Calculated properties

We ran BEEF-vdW on rev-vdW-DF2 geometries on an ordered monolayer of the carboxylic acid C12H24O2 (R-COOH → RCOO* + H*, R = undecyl, H* on a surface anion) on bare anatase TiO2(101) (5.17 molecules per nm², 2 per cell) (remark: not checked against measurements) and found that its reaction energy per molecule (from the uncoated surface and the gas, negative if favourable) is -1.37 eV.

We ran HSE06 on the point defect Va_{In} in monoclinic InGaZnO4 (P2/m) (ordered cation arrangement, at the In site with 6 O nearest neighbours, mean distance 2.19 Å, net magnetization 1 μB in charge state 0 and 2 μB in charge state -1, metastable structure in charge state 0) (remark: may be a broken-symmetry spin state; one charge is never the lowest (negative U); the carrier changes its orbital on the way; from an extrapolated curve; such barriers missed their lab check, and real ones can be far lower) and found that its classical capture barrier from the configuration-coordinate curves (hole capture at charge -1) is 0.07 eV and its Marcus capture barrier (hole capture at charge -1) is 0.07 eV.

When an isolated neutral Ar–Zn atom pair (lowest state found, a positive value means Zn is the positive end of the dipole) is calculated with scalar-relativistic r2SCAN, the dipole moment (3 Å apart) is -0.72 D, the dipole moment (3.25 Å apart) is -0.43 D and the dipole moment (3.5 Å apart) is -0.25 D.

We ran scalar-relativistic ωB97M-V on an isolated neutral Zr–Ta atom pair (lowest-lying state found, measured from the free-atom dissociation limit) (remark: not checked against measurements; lacks spin-orbit coupling, which matters here) and found that its interaction energy (1.1 Å apart) is 134.0 eV, its interaction energy (1.2 Å apart) is 83.04 eV, its interaction energy (1.3 Å apart) is 50.70 eV, its interaction energy (1.4 Å apart) is 30.13 eV, its interaction energy (1.5 Å apart) is 17.13 eV and its interaction energy (1.6 Å apart) is 9.072 eV.

When hexagonal LaMgAg (P-62m) (cell and coordinates from the r²SCAN meta-GGA) is calculated with LAK + Boltzmann transport with a constant mean free path (remark: the same calculation in r2SCAN missed its lab check), the ordinary weak-field Hall coefficient at 295 K (negative if electron-like) (field along a) is 0.068 ×10⁻¹⁰ m³/C, the ordinary weak-field Hall coefficient at 295 K (negative if electron-like) (field along c) is 5.38 ×10⁻¹⁰ m³/C and the ordinary weak-field Hall coefficient at 295 K (negative if electron-like) (averaged over directions) is 1.84 ×10⁻¹⁰ m³/C.

We ran HSE06-D3(BJ)//r2SCAN+rVV10 on the reaction NH3(g) → NH2* + H* (dissociative adsorption) at the two atoms of one dimer (bare Ge and bare Ge) on otherwise H-terminated Si(001)-(2×1) (lateral cell area of 2.36 nm²) (remark: r2SCAN+rVV10 missed its lab check on barriers) and found that its activation barrier (from the adsorbed state) is 1.31 eV, its transition-state energy (relative to the separated reactants) is 0.15 eV and its reverse barrier is 1.34 eV.

When an O atom (bonded to 2 Hf at 1.92 to 1.95 Å with an angle of 159°; 2.7 Å from the defect's centre; 0.7 Å into the monoclinic HfO2 from the interface) at an O vacancy with added 2 H (charge 0; 1.2 Å into the monoclinic HfO2 from the interface) in a stack of interface model of monoclinic HfO2(001) on a-SiO2 is calculated with HSE06 (remark: one small model of the interface), the intrinsic-atomic-orbital (IAO) charge of O (ground state) is -0.68 e.

When RuO4 on fully dehydroxylated α-quartz SiO2(0001), closed by siloxane bridges (non-dissociative adsorption, θ = 0.70 nm⁻²) is calculated with ωB97M-V//r2SCAN+rVV10 (remark: not checked against measurements), the adsorption energy (negative if bound) is -0.34 eV.

We ran scalar-relativistic r2SCAN on an isolated neutral Ru–Au atom pair (lowest-lying state found, measured from the free-atom dissociation limit) (remark: not checked against measurements) and found that its interaction energy (1.5 Å apart) is 26.01 eV, its interaction energy (1.6 Å apart) is 15.99 eV, its interaction energy (1.8 Å apart) is 5.207 eV, its interaction energy (2 Å apart) is 0.201 eV, its interaction energy (2.2 Å apart) is -1.765 eV and its interaction energy (2.4 Å apart) is -2.350 eV.

We ran r2SCAN+rVV10 on tetragonal (P42/nmc) ZrO2 with La on 12.5% of the cation sites and Ta on 12.5% of the cation sites (stress-free, one quasi-random Zr24La4Ta4O64 cell) (remark: this method missed its lab check; the tetragonal cell is distorted, and is tetragonal only on average) and found that its mean static permittivity (at fixed strain) is 39.7, its lowest principal static permittivity (at fixed strain) is 25.6, its middle principal static permittivity (at fixed strain) is 45.8 and its highest principal static permittivity (at fixed strain) is 47.8.

We ran ωB97M-V//ωB97X-D3(BJ) on the gas-phase dissociative ionization e⁻ + MoCl5(NCO) → MoCl4(NCO) + Cl⁺ + 2 e⁻ (remark: not checked against measurements; far from the other functionals) and found that its thermochemical threshold energy at 0 K is 14.00 eV.

When an O atom (bonded to 1 In and 2 Zn; to 2 In and 2 Zn without the defect; 1.59 Å from the defect) at interstitial H (charge -1; as a hydroxyl; nearest metals In at 2.6 Å, Zn at 2.7 Å, In at 2.8 Å, Zn at 2.8 Å and Zn at 2.9 Å) in amorphous In-Zn-O with In:Zn = 1:2 is calculated with LAK on r2SCAN geometries (remark: such values missed their lab check; a learned potential made the glass; metals trap two of the electrons, and in HSE06 such forms are almost never as stable as charge +1; includes a lasting rearrangement of the glass), the quadrupole coupling C_Q of ¹⁷O is -2.58 MHz.

When an ordered monolayer of the phosphonic acid C10H6F17O3P (R-PO(OH)2 → RPO3* + H2, R = 1H,1H,2H,2H-perfluorodecyl) on bare W(110) is calculated with BEEF-vdW on rev-vdW-DF2 geometries (remark: not checked against measurements; a small difference, which magnifies errors), the reaction energy per added molecule (on going from 2.36 to 2.83 per nm², negative if favourable) is -4.0 eV and the reaction energy per added molecule (on going from 2.83 to 3.54 per nm², negative if favourable) is -3.8 eV.

We ran PBEsol on rescaled r2SCAN geometries on a suspended (111)-oriented film, 0.71 nm in thickness, of cubic Al3Sc (Pm-3m) (thickness: 3 atomic layers, adsorbate: N (ordered, top side only), coverage: 3.5 atoms/nm²) and found that its density of states at the Fermi level (per atom of the conductor) is 0.629 states/(eV atom).

When a free-standing 1.46 nm diameter [110] nanowire of NiAl (Pm-3m) (58 atoms per repeat, as Al29Ni29) is calculated with RPBE on rescaled r2SCAN geometries (remark: a slightly lower magnetic state may exist), the density of states at the Fermi level is 0.581 states/(eV atom).

When the gas-phase ligand exchange Ru(C2H5)Cp(CO)2 + AlI3 → RuCpI(CO)2 + Al(C2H5)I2 is calculated with ωB97M-V//ωB97X-D3(BJ) (remark: not checked against measurements), the reaction enthalpy at 298 K is -12.6 kJ/mol, the Gibbs energy of reaction at 100 °C and 1 bar is -20.1 kJ/mol, the Gibbs energy of reaction at 200 °C and 1 bar is -21.7 kJ/mol, the Gibbs energy of reaction at 300 °C and 1 bar is -23.3 kJ/mol and the Gibbs energy of reaction at 400 °C and 1 bar is -24.8 kJ/mol.